First-principles data

Formula & System & Functional & Remark & Result \\
\hline
(001)-oriented Si with an otherwise H-saturated 2×1 surface reconstruction & reaction Ge2H5* + H* → GeH2* + GeH4(g) (elimination from an adsorbed fragment; the group's GeH3 leaves with the other site's H, and its Ge atom bonds to that site) at the two atoms of one dimer (Si-Ge2H5 and Si-H), 2.36 nm² cell & HSE06-D3(BJ)//r2SCAN+rVV10 with a CCSD(T) cluster correction & not checked against measurements; a higher saddle may lie on the way; other bonds change too; the saddle covers only part of the step & E$_{a}$,rev, largest minimum-to-saddle rise 1.41 eV \\
OH-functionalized amorphous SiO$_{2}$ at 4.1 OH/nm² & etch step (*O)SiF3 + HCl(g) + NH3(g) → *OH + NH3(g) + SiClF3(g) (HCl breaking the last Si-O back bond, with NH3 as the proton's relay; once the site has reacted with 2 HF), at the Si that starts bonded to F at 1.56, F at 1.57, F at 1.57 and O at 1.60 Å, whose 1.60 Å bond breaks, 1.45 nm² cell & HSE06-D3(BJ)//r2SCAN+rVV10 with a CCSD(T) cluster correction & r2SCAN+rVV10 missed its lab check on barriers; a barrierless path may exist; a higher saddle may lie on the way; one patch of a glass that a learned potential made; one site of one small amorphous model; the product is barely a minimum; the saddle covers only a later part of the step; the saddle covers only part of the step; the surface is metastable, as it has a lower form & E$_{a}$,rev (from adsorbed products) 0.01 eV \\
V_O near the interfaces of SiO$_{2}$ on the two polar faces of 4H-SiC & 5.2 Å into the amorphous SiO2 from interface 1, the Si face, (0001), of 4H-SiC against SiO2, total charge +1, reaction: Si-H-Si → Si-Si + H on a nearby anion & HSE06 & one path at one site in one model; the products have a lower arrangement; not checked against measurements & activation energy of the reverse reaction 1.49 eV; energy of reaction (final minus initial state) 0.95 eV \\